trigonal Ta2WZrSe8 (P3m1) was studied in rSCAN, where its density of states within about 0.4 eV of the Fermi energy equals 0.398 states/eV per atom.